Computed values

r²SCAN+rVV10 run on antimonselite (Sb2Se3), Ge incorporated on the Se sublattice, Wyckoff position 4c, coordinated by 3 Sb at an average distance of 2.87 Å finished: Bader charge on Ge for defect charge state q = +4 = 0.65 e, Bader charge on Ge for defect charge state q = +2 = 0.39 e, Bader charge on Ge for defect charge state q = 0 = 0.10 e, Bader charge on Ge for defect charge state q = -2 = -0.27 e
r²SCAN+rVV10 run on bare r-GeO2(110) (r = rutile), top Ge atom (originally bonded to 5 O) carrying 1 hfac (the surface has 1 H on its O atoms), A = 1.43 nm² per surface cell (remark: sensitive to the slab's thickness) finished: net Bader charge on the Ge atom = 2.61 e, total Bader charge of the ligands = -0.71 e, outward displacement of the Ge atom = 0.17 Å, bond length from the Ge atom to its nearest bonded surface atom = 1.87 Å, no. of Ge-surface bonds left = 5